DFT results

formula  space group  theory  result
Ti2CrCo intermetallic  #123  r2SCAN  net moment 0.20 μB/atom
HgC4N2H4Cl2  #12  r2SCAN  r2SCAN gap without the coupling 2.44 eV